Simulation summary

Crystal  Space group  System  Functional  Remark  Result
U2N3  P-3m1  (10-11) surface, 8.3 Å film  DFT-LDA  doubtful: it includes the strain energy of another functional's geometry  surface energy 2.01 J m-2
Pt7Cu  Fm-3m  Sn substituting for Cu, 1 in 4  rev-vdW-DF2  doubtful: it includes the strain energy of another functional's geometry  ΔE_sub -0.29 eV
(100)-oriented Fe1 Hf4 surface  I4/m  d_slab = 11.5 Å  r2SCAN+rVV10  -  electronic DOS in a window of about ±0.2 eV centered on the Fermi energy 0.965 states/eV per atom; spin polarization around the Fermi energy -3.76 %; maximum atom-resolved spin moment 1.346 μ_B
Ge1 In2 S1 Te2  P3m1  -  r2SCAN meta-GGA  -  atomic volume 27.3 Å³ per atom
(001)-oriented In1 La8 Mg2 surface  C2/m  d_slab = 15.2 Å  HSE06 hybrid DFT  -  calculated energy band gap 0.00 eV
S3 Sn2 Te1  P3m1  S-site Se (SeS) (site 3 of 6), 1 out of 18  r2SCAN+D3(BJ)+SOC  -  electronic DOS in a window of about ±0.4 eV centered on the Fermi energy 0.201 states/eV per atom
Mo1 Pt2 W1  Pm  -  MS1  -  electronic DOS in a window of about ±0.4 eV centered on the Fermi energy 0.743 states/eV per atom
Sn1 Ti35  P6/mmm  -  vdW-DF3-opt2  -  electronic DOS in a window of about ±0.4 eV centered on the Fermi energy 1.195 states/eV per atom
ScSbS  P4/nmm  -  HSE06 hybrid DFT  doubtful  calculated energy band gap 0.45 eV
(100)-oriented Cu1 In1 Sn1 surface  P4/nmm  d_slab = 6.7 Å  MACE-MPA-0 (machine-learned potential)  -  surface energy 0.48 J m-2
Ga2 Se1 Te1  P-6m2  neutral Ga vacancy defect (VGa) (next to 1 Ga and 3 Se), 32-atom supercell, elemental reference states  PBEsol+D3(BJ)  -  formation enthalpy 2.47 eV
As2 Be2 Li1 Na1  P-3m1  neutral native Be interstitial (Be(i)), 54-atom supercell  RS-DDH  -  calculated largest gap near E_F 1.550 eV; maximum atom-resolved spin moment 0.000 μ_B
P4 Sn3  R-3m  neutral P-on-Sn antisite (PSn) (3-fold site), 28-atom supercell, Sn-rich conditions  MS-B86bl  doubtful: it includes the strain energy of another functional's geometry  formation enthalpy 0.66 eV
(010)-oriented Br2 Li5 N1 surface  Immm  d_slab = 6.0 Å  HISS  -  VBM depth below vacuum 5.14 eV
C6 Nb2 Si3 W1  P3m1  C-site Sn (SnC) (site 1 of 6), 1 out of 24  vdW-DF2  -  ΔE_sub 6.36 eV
Al4 As1 Sb3  P3m1  -  MACE-MPA-0 (machine-learned potential)  -  atomic volume 28.2 Å³ per atom
Ga4 La1 Sc1 Zn8  C2/m  -  DFT (PBEsol)  -  atomic volume 16.7 Å³ per atom
(10-10)-oriented Al3 Ge2 Mg3 Pd1 surface  P-62m  d_slab = 11.7 Å  r2SCAN+rVV10  -  calculated energy band gap 0.00 eV
Ga3 Ni1 Sc3 Si2  P31m  -  v2-sregTM  -  electronic DOS in a window of about ±0.4 eV centered on the Fermi energy 0.435 states/eV per atom
V6AlSn  Pm-3  neutral Sn vacancy, 32-atom cell, from the pure elements  DFT-LDA  doubtful: it includes the strain energy of another functional's geometry  formation enthalpy 4.31 eV
(010)-oriented Ba2 Bi2 O2 Te3 surface  C2/m  d_slab = 8.7 Å  PBEsol+D3(BJ)  -  VBM depth below vacuum 4.26 eV
Ag12 Mg1 Sn3  P4/mmm  neutral Mg-on-Ag antisite (MgAg) (site 2 of 5), 32-atom supercell  r2SCAN meta-GGA  -  average displacement of first-nearest-neighbor atoms away from the defect site -0.004 Å; maximum atomic displacement in the host lattice 0.013 Å
C1 Hf2 Mg1  P63/mmc  neutral Mg vacancy defect (VMg), 32-atom supercell, elemental reference states  HSE06 hybrid DFT  doubtful: it includes the strain energy of another functional's geometry  formation enthalpy 1.99 eV
InGa3Al2N6  P31m  -  PET-MAD-S 1.6 (machine-learned potential)  -  formation energy -0.90 eV atom⁻¹
Al3 Hf2 Ni1 Pt2 Ti1  Amm2  -  DFT (PBEsol)  -  formation energy -0.86 eV atom⁻¹
Mo4 Si3 W2  C2  -  PET-OMat-S (machine-learned potential)  -  G_Hill 40.64 GPa; Hill-averaged Young's modulus 111.6 GPa; highest Γ-point phonon frequency of the simulation cell 447.0 1/cm; ν_VRH 0.373; polycrystalline longitudinal sound velocity 4.836 km/s; isotropic aggregate V_S 2.176 km/s
Ag1 In2 Sr1  R-3m  -  optPBE-vdW  -  C13 24.09 GPa; C33 40.36 GPa; C44 19.47 GPa; ν_VRH 0.301; polycrystalline longitudinal sound velocity 3.090 km/s; isotropic aggregate V_S 1.649 km/s
Hf3SnSe6Te2  Cm  sheet, 1 layer  rev-vdW-DF2  -  electronic DOS in a window of about ±0.2 eV centered on the Fermi energy 0.172 states/eV per atom
As8 Cd1 Zn1  P-1  -  r2SCAN meta-GGA  -  electronic DOS in a window of about ±0.4 eV centered on the Fermi energy 0.063 states/eV per atom
Cl2 P1 Rh1  P3m1  -  r2SCAN+rVV10  -  electron effective mass 0.62 m_e
Cu2 In1 Si1  P21/m  -  N12  doubtful: it includes the strain energy of another functional's geometry  formation energy -0.01 eV atom⁻¹
CoAl2TeO8  Cmmm  (010) surface, 9.5 Å film  HSE06 hybrid DFT  -  net magnetization 0.08 μ_B/atom